Compound  Case  Method  Remark  Result
hydroxylated wurtzite ZnO(0001), with 5.6 bridging OH per nm²  O atom (in C2H6InO; bonded to H and In, and to Zn of the surface) of the adsorbed product of the step O-InEt2* + H2O → O-InEt(OH)* + C2H6 (earlier: InEt3 binds at O-H and loses Et as C2H6), coverage 0.92 per nm²  PBEsol ΔSCF on r²SCAN+rVV10 geometries  not checked against measurements; the slab has an unscreened polarization field; the product may have lower forms  O 1s chemical shift referenced to the oxygen atom bonded to 2 H in the free H2O molecule -5.25 eV
otherwise unpassivated AlAs(110) surface  reaction AsH2C(CH3)3(g) + Cl* → AsHC(CH3)3* + HCl(g) (exchange with a surface group; the molecule's H atom bonds to the surface group's Cl atom, and the rest of the molecule stays on the surface) at a surface Al atom, a neighbouring As bears H, 1.36 nm² cell  r²SCAN+rVV10  not checked against measurements  adsorption energy before reaction (negative if bound) -1.21 eV; overall reaction energy, from separated reactants to separated products 1.29 eV
reaction Ir(C2H4)2(Cp)* + H* → Ir(C2H4)2* + CpH* on Ir(211)  -  harmonic transition-state theory on rev-vdW-DF2  this method missed its lab check on barriers; an adsorbate's ring lies on the surface, and has nearly left its metal; a lower path, on which other bonds change too, may exist; the path's real top is probably higher; only an estimate, as no saddle converged  log10 of the forward reaction rate per site in s⁻¹ at unit coverages and 200 °C -8.0; log10 of the forward reaction rate per site in s⁻¹ at unit coverages and 300 °C -4.3; log10 of the forward reaction rate per site in s⁻¹ at unit coverages and 400 °C -1.7
Mo2N(001) slab (β phase, Mo/N termination) with Mo(NH3)P(PF3) adsorbed  -  rev-vdW-DF2  some starts fell apart, so it may be short-lived  shortest Mo-N distance (adsorbate Mo, surface N) 2.04 Å; shortest Mo_ads–Mo_surf distance 2.48 Å; shortest F-Mo distance (adsorbate F, surface Mo) 2.29 Å; shortest P-Mo distance (adsorbate P, surface Mo) 2.54 Å; longest intra-adsorbate Mo-P bond length 2.55 Å; longest intra-adsorbate F-P bond length 1.74 Å